When the chromium monosilicide/3C-SiC(110) interface is calculated with r²SCAN, the interfacial energy is 2.07 J m-2. We ran r²SCAN on tetragonal Zr$_{12}$IrIn$_{3}$ (space group P4/mmm) and found that its electric field gradient V$_{zz}$ at Ir is 7.45 ×10²¹ V/m², its η$_{Q}$(Ir) is 0.00, its modulus of the iridium nuclear quadrupole coupling e²Qq/h is 147 MHz and its highest ν$_{NQR}$(Ir) is 73.5 MHz.